First-principles data

When Zn$_{2}$BeSeTe$_{2}$ in P3m1 is calculated with TM, the harmonic average of the effective mass of holes over crystal directions is 0.273 mₑ.
We ran r2SCAN+D3(BJ) on Bi$_{3}$YS$_{4}$Se$_{2}$ in Pm and found that its harmonic average of the effective mass of holes over crystal directions is 0.518 mₑ, its maximum zone-centre vibrational frequency of the computational cell is 265.4 cm⁻¹ and its mixing energy relative to Bi$_{2}$S$_{2}$Se and Y$_{2}$S$_{2}$Se in the R$\bar{3}$m structure is 1.194 meV per atom.
When NbScO$_{4}$ in I4$_{1}$/amd is calculated with PBEsol, the harmonic average of the effective mass of holes over crystal directions is 1.361 mₑ.
We ran PBEsol on SrZn2F6 in C2/m (remark: doubtful) and found that its harmonic average of the effective mass of holes over crystal directions is 5.269 mₑ.